| Crystal | Space group | Case | Functional | Remark | Result |
|---|---|---|---|---|---|
| Mg2CdZnO4 | I-42m | holes | r²SCAN with spin–orbit coupling | - | S at carrier concentration 1e+18 cm⁻³ and T = 600 K 789 μV/K; S at carrier concentration 1e+19 cm⁻³ and T = 600 K 591 μV/K; S at carrier concentration 1e+20 cm⁻³ and T = 600 K 394 μV/K; S at carrier concentration 1e+21 cm⁻³ and T = 600 K 209 μV/K |
| Ba2Ag2ZnO2Se2 | Cmce | electrons | r²SCAN with spin–orbit coupling | - | S at carrier concentration 1e+18 cm⁻³ and T = 600 K -423 μV/K; S at carrier concentration 1e+19 cm⁻³ and T = 600 K -232 μV/K; S at carrier concentration 1e+20 cm⁻³ and T = 600 K -83 μV/K |
| B3Ca4LuO10 | Cm, #8 | CB electrons | HSE06 with spin–orbit coupling | - | S at carrier concentration 1e+18 cm⁻³ and T = 600 K -514 μV/K; S at carrier concentration 1e+19 cm⁻³ and T = 600 K -318 μV/K; S at carrier concentration 1e+20 cm⁻³ and T = 600 K -141 μV/K; S at carrier concentration 1e+21 cm⁻³ and T = 600 K -39 μV/K |
| K3O14V5 | P31m, #157 | holes | HSE06 with spin–orbit coupling | - | S at carrier concentration 1e+18 cm⁻³ and T = 600 K 809 μV/K; S at carrier concentration 1e+19 cm⁻³ and T = 600 K 610 μV/K; S at carrier concentration 1e+20 cm⁻³ and T = 600 K 412 μV/K; S at carrier concentration 1e+21 cm⁻³ and T = 600 K 212 μV/K |
| SiB3 | Imma | electrons | HSE06 with spin–orbit coupling | - | S at carrier concentration 1e+18 cm⁻³ and T = 600 K -613 μV/K; S at carrier concentration 1e+19 cm⁻³ and T = 600 K -415 μV/K; S at carrier concentration 1e+20 cm⁻³ and T = 600 K -224 μV/K; S at carrier concentration 1e+21 cm⁻³ and T = 600 K -63 μV/K |
| Mg2S4Sn | Pnma, #62 | holes | r²SCAN with spin–orbit coupling | - | S at carrier concentration 1e+18 cm⁻³ and T = 600 K 736 μV/K; S at carrier concentration 1e+19 cm⁻³ and T = 600 K 538 μV/K; S at carrier concentration 1e+20 cm⁻³ and T = 600 K 341 μV/K; S at carrier concentration 1e+21 cm⁻³ and T = 600 K 155 μV/K |
| Mg5Pd10Si16 | F-43m, #216 | holes | HSE06 with spin–orbit coupling | - | S at carrier concentration 1e+18 cm⁻³ and T = 600 K -59 μV/K; S at carrier concentration 1e+19 cm⁻³ and T = 600 K -58 μV/K; S at carrier concentration 1e+20 cm⁻³ and T = 600 K -56 μV/K; S at carrier concentration 1e+21 cm⁻³ and T = 600 K 4 μV/K |
| B2O9S2 | C2, #5 | holes | r²SCAN with spin–orbit coupling | - | S at carrier concentration 1e+18 cm⁻³ and T = 600 K 806 μV/K; S at carrier concentration 1e+19 cm⁻³ and T = 600 K 607 μV/K; S at carrier concentration 1e+20 cm⁻³ and T = 600 K 409 μV/K; S at carrier concentration 1e+21 cm⁻³ and T = 600 K 216 μV/K |
| cubic O3SnSr | - | holes | r²SCAN with spin–orbit coupling | - | S at carrier concentration 1e+18 cm⁻³ and T = 600 K 800 μV/K; S at carrier concentration 1e+19 cm⁻³ and T = 600 K 602 μV/K; S at carrier concentration 1e+20 cm⁻³ and T = 600 K 404 μV/K; S at carrier concentration 1e+21 cm⁻³ and T = 600 K 210 μV/K |
| AsO2Rb | Pbcm, #57 | CB electrons | r²SCAN with spin–orbit coupling | - | S at carrier concentration 1e+18 cm⁻³ and T = 600 K -796 μV/K; S at carrier concentration 1e+19 cm⁻³ and T = 600 K -598 μV/K; S at carrier concentration 1e+20 cm⁻³ and T = 600 K -400 μV/K; S at carrier concentration 1e+21 cm⁻³ and T = 600 K -203 μV/K |
| N2SrZn2 | P-3m1, #164 | holes | HSE06 with spin–orbit coupling | - | S at carrier concentration 1e+18 cm⁻³ and T = 600 K 652 μV/K; S at carrier concentration 1e+19 cm⁻³ and T = 600 K 454 μV/K; S at carrier concentration 1e+20 cm⁻³ and T = 600 K 264 μV/K; S at carrier concentration 1e+21 cm⁻³ and T = 600 K 113 μV/K |
| Al2O3 | C2/m, #12 | holes | r²SCAN with spin–orbit coupling | - | S at carrier concentration 1e+18 cm⁻³ and T = 600 K 777 μV/K; S at carrier concentration 1e+19 cm⁻³ and T = 600 K 578 μV/K; S at carrier concentration 1e+20 cm⁻³ and T = 600 K 380 μV/K; S at carrier concentration 1e+21 cm⁻³ and T = 600 K 176 μV/K |
| CuNbO3 | P21/c, #14 | CB electrons | r²SCAN with spin–orbit coupling | The undoped crystal's own electrons and holes change the coefficient by 10 μV/K or more up to 10¹⁸ per cm³ at 600 K and up to 10¹⁹ at 900 K, and the second set's often at heavier doping and lower temperature too. Those values hang on the gap, and on giving electrons and holes the same relaxation time. r2SCAN usually makes a gap too narrow. HSE06 gives these bands a gap of 1.80 eV | S at carrier concentration 1e+18 cm⁻³ and T = 600 K -663 μV/K; S at carrier concentration 1e+19 cm⁻³ and T = 600 K -483 μV/K; S at carrier concentration 1e+20 cm⁻³ and T = 600 K -293 μV/K; S at carrier concentration 1e+21 cm⁻³ and T = 600 K -140 μV/K |
| β-V2O5 | P21/m | electrons | HSE06 with spin–orbit coupling | - | S at carrier concentration 1e+18 cm⁻³ and T = 600 K -669 μV/K; S at carrier concentration 1e+19 cm⁻³ and T = 600 K -471 μV/K; S at carrier concentration 1e+20 cm⁻³ and T = 600 K -276 μV/K; S at carrier concentration 1e+21 cm⁻³ and T = 600 K -108 μV/K |
| Be2MgSe3 | Cc, #9 | holes | HSE06 with spin–orbit coupling | - | S at carrier concentration 1e+18 cm⁻³ and T = 600 K 620 μV/K; S at carrier concentration 1e+19 cm⁻³ and T = 600 K 423 μV/K; S at carrier concentration 1e+20 cm⁻³ and T = 600 K 238 μV/K; S at carrier concentration 1e+21 cm⁻³ and T = 600 K 94 μV/K |
| S5Ta3 | P1, #1 | holes | r²SCAN with spin–orbit coupling | The undoped crystal's own electrons and holes change the coefficient by 10 μV/K or more up to 10²⁰ per cm³ at 300 K, up to 10²⁰ at 600 K and up to 10²⁰ at 900 K, and the second set's often at heavier doping and lower temperature too. Those values hang on the overlap, and on giving electrons and holes the same relaxation time. r2SCAN can close a real gap. HSE06 gives these bands no gap | S at carrier concentration 1e+18 cm⁻³ and T = 600 K 23 μV/K; S at carrier concentration 1e+19 cm⁻³ and T = 600 K 27 μV/K; S at carrier concentration 1e+20 cm⁻³ and T = 600 K 59 μV/K; S at carrier concentration 1e+21 cm⁻³ and T = 600 K 61 μV/K |